| Formula | Symmetry | Case | lab value | Functional | Remark | Surface energy [J/m^2] |
|---|---|---|---|---|---|---|
| (11-20) NbTaC2 surface | P-6m2 | 7.6 Å thin film | - | PBEsol | doubtful: it includes the strain energy of another functional's geometry | 2.8 |
| Nb2Cr2CN | P4mm | (110) surface, 4.3 Å film | - | PBEsol | doubtful | 2.2 |
| (110) NaRbF2 surface | P4/mmm | 7.9 Å thin film | - | LDA | - | 0.2 |
| (11-20) AlAg surface | P-6m2 | 6.0 Å thin film | - | PET-OMat-S (machine-learned potential) | - | 0.8 |
| (0001) hcp Ni surface | - | 16.1 Å thin film | Ni (Fm-3m): mean surface energy 2.28 J/m² | LDA | - | 2.4 |
| MnMoN2 | P63/mmc | (11-20) surface, 4.2 Å film | - | r2SCAN | doubtful: it includes the strain energy of another functional's geometry | 2.8 |
| (001) TiHfO4 surface | P2/c | 5.1 Å thin film | - | SevenNet-0 (machine-learned potential) | - | 1.0 |
| (010) wolframite TaInO4 surface | P2/c | 5.8 Å thin film | - | PW91 | - | 0.7 |
| (11-20) GaIn4Sb5 surface | R3m | 7.0 Å thin film | - | MACE-MPA-0 (machine-learned potential) | - | 0.4 |
| (11-20) Co3Ge2 surface | P-6m2 | 5.8 Å thin film | - | PET-OMat-S (machine-learned potential) | - | 1.4 |
| (110) L10 AgAu surface | P4/mmm | 6.2 Å thin film | - | EAM (force field) | - | 1.0 |
| YSc5N6 | C2/m | (100) surface, 4.9 Å film | - | LDA | doubtful: it includes the strain energy of another functional's geometry | 3.5 |
| (001) ReNaO4 surface | I41/a | 8.7 Å thin film | - | PET-OMAD-S (machine-learned potential) | - | 0.2 |
| (010) PdPtGe2 surface | Pmc21 | 18.5 Å thin film | - | r2SCAN | doubtful: it includes the strain energy of another functional's geometry | 1.8 |
| fluorite-type LaH2 | Fm-3m | (110) surface, 9.9 Å film | - | MACE-MPA-0 (machine-learned potential) | - | 0.8 |
| NaMoO2 | R-3m | (11-20) surface, 8.5 Å film | - | PBEsol | - | 1.2 |
| (100) TaTiO4 surface | I-4m2 | 7.9 Å thin film | - | PBE | - | 0.7 |
| (11-20) Al2CO surface | P-6m2 | 3.5 Å thin film | - | PET-OMat-S (machine-learned potential) | - | 1.2 |
| (11-20) SnCs2F6 surface | P-3m1 | 12.6 Å thin film | - | PBE+D3(BJ) | doubtful: it includes the strain energy of another functional's geometry | 0.4 |
| (11-20) Cu3AuOS surface | R3m | 13.1 Å thin film | - | optB88-vdW | doubtful: it includes the strain energy of another functional's geometry | 0.6 |
| (101) L10 PtNi surface | - | 8.7 Å thin film | - | r2SCAN | doubtful: it includes the strain energy of another functional's geometry | 1.8 |
| (001) WGe2 surface | I4/mmm | 8.2 Å thin film | - | PET-OMat-S (machine-learned potential) | - | 1.3 |
| PdNiBi2 | P-3m1 | (11-20) surface, 6.4 Å film | - | MACE-MPA-0 (machine-learned potential) | - | 0.7 |
| (100) Al2Ga3AsSb4 surface | Imm2 | 8.6 Å thin film | - | r2SCAN | - | 0.6 |